Q: What does PET-OMat-S (machine-learned potential) give for Ta₄VW₅ in P4/mmm?
A: The Voigt–Reuss–Hill shear modulus is 62.99 GPa, the isotropic Young's modulus in the Voigt–Reuss–Hill (VRH) scheme is 173.6 GPa, the C11 is 339.7 GPa, the C12 is 187.4 GPa, the C13 is 186.1 GPa and the C33 is 339.9 GPa.

Q: What does r²SCAN+rVV10 give for ZrCrSb in Pnma (uniaxial ε_[010] = +1.6%, ε_⊥ = 0)?
A: The total magnetic moment per atom is 0.0 Bohr magnetons per atom.

Task: estimate the PET-OMat-S (machine-learned potential) result for Co₃Pb in Cmcm.
Answer: volume per atom 14 A^3/atom

Task: estimate the PET-OMat-S (machine-learned potential) result for LaYCu₂Ni₂ in P3̄m1 (remark: without LO-TO splitting).
Answer: highest-frequency Γ mode without LO–TO splitting 223 cm-1

Q: What does DFT-r2SCAN give for Ti₇InN₂ in Fm3̄m?
A: The formation energy from the elements is -0.9 eV/atom.

Q: What does vdW-DF-cx give for MnNi6Cu in P4/mmm?
A: The total magnetic moment per atom is 0.8 Bohr magnetons per atom.

Q: What does r²SCAN+SOC give for Nb₂TaSiGe₅ in C2?
A: The density of states N(E) averaged over approximately E_F ± 0.2 eV is 0.355 states/eV per atom.

Task: estimate the SevenNet-l3i5 (machine-learned potential) result for LaCoSb in I4₁md (remark: doubtful: it relaxed to a cell whose proportions differ from the given one's by over 8%; without LO-TO splitting).
Answer: highest-frequency Γ mode without LO–TO splitting 210 cm-1

Q: What does DFT-PBEsol give for FeCo3Ni3 in I4mm?
A: The length of lattice vector a is 2.447 Å, the cell parameter along the c axis is 24.51 Å, the crystal density is 9.249 g/cm³ and the average nearest-neighbour interatomic distance is 2.434 Å.

Task: estimate the DFT-HSE06 result for Fe₆Al₂SnPb₃ in Imm2 (pressure: 9 GPa).
Answer: total magnetic moment per atom 1.3 Bohr magnetons per atom

Q: What does MACE-MPA-0 (machine-learned potential) give for LaNiO3 in Imma?
A: The relative total energy (R3̄c phase taken as zero) is 0.58 meV/atom.

Task: estimate the SCAN result for LaLiCdAs₂ in P3m1 (+1.5% (0001) biaxial strain, out-of-plane dimension fixed).
Answer: m_e* 0.20 m0